Compound	Space group	Functional	Wigner coherence term as a fraction of the total lattice thermal conductivity at 300 K (r2SCAN, Boltzmann transport) [%]	Ratio of largest to smallest principal lattice thermal conductivity at 300 K from the phonon Boltzmann equation at the r²SCAN level	Lattice thermal conductivity along the least conductive direction at 300 K (BTE, r2SCAN) [W/m·K]	r2SCAN BTE mode-averaged phonon linewidth normalized by frequency at 300 K [%]	Average lattice thermal conductivity at 300 K from the Boltzmann transport equation with r2SCAN [W/m·K]
Zn2Si2AsP3	C2	Boltzmann equation in r2SCAN	0.35	1.20	20.80	0.71	23.14